Simulation summary

formula  symmetry  system  theory  result
orthorhombic NbPd2  No. 71  Bi atom occupying a Nb lattice site, substitution level 1/9  optB88-vdW  electronic density of states near the Fermi level (within about 0.4 eV) 0.682 states/eV per atom
tetragonal TiCu2Ge  No. 123  neutral Cu-on-Ti antisite, simulation box of 32 atoms  PBEsol  electronic density of states near the Fermi level (within about 0.4 eV) 0.553 states/eV per atom
cubic ScHfRhCo  No. 216  Au atom occupying a Rh lattice site, substitution level 1/8  PBEsol  electronic density of states near the Fermi level (within about 0.4 eV) 0.736 states/eV per atom; spin polarization near EF 2.11 %; total spin magnetic moment of the cell 4.3 μB; highest spin moment of any atom 0.647 μB
Hf8CN5  Cm  neutral Hf vacancy (site 6 of 8), 28-atom cell  HISS  electronic density of states near the Fermi level (within about 0.4 eV) 0.292 states/eV per atom
hexagonal Zr3MnAl3Si2  No. 189  -  LDA  electronic density of states near the Fermi level (within about 0.4 eV) 0.592 states/eV per atom
Ti5MoCu2  I4/mmm  neutral Ti-on-Mo antisite, 32-atom cell  HSE06  electronic density of states near the Fermi level (within about 0.4 eV) 0.948 states/eV per atom
tetragonal Y3Pd2Zn  No. 123  -  LDA (VWN)  electronic density of states near the Fermi level (within about 0.4 eV) 0.719 states/eV per atom
cubic ordered HfZrMo0.25W0.75Ir  No. 215  -  r2SCAN-L  electronic density of states near the Fermi level (within about 0.4 eV) 0.843 states/eV per atom; E_mix (ref. HfZrMoIr and HfZrWIr, both F-43m) 0.421 meV atom⁻¹